Calculated properties

| Compound | Case | Functional | Remark | Binding energy of occupied level 13, counted from the highest, with levels of like energy grouped [eV] | Binding energy of occupied level 14, counted from the highest, with levels of like energy grouped [eV] | Binding energy of occupied level 15, counted from the highest, with levels of like energy grouped [eV] | Binding energy of occupied level 16, counted from the highest, with levels of like energy grouped [eV] | Binding energy of occupied level 17, counted from the highest, with levels of like energy grouped [eV] | Binding energy of occupied level 18, counted from the highest, with levels of like energy grouped [eV] |
|---|---|---|---|---|---|---|---|---|---|
| gaseous ZrCl3(dmp) | name: trichloro(3-dimethylaminopropyl)zirconium | G0W0@ωB97X-D3(BJ)//ωB97X-D3(BJ) | not checked against measurements | 15.0 | 15.8 | 16.4 | 17.4 | 19.4 | 20.9 |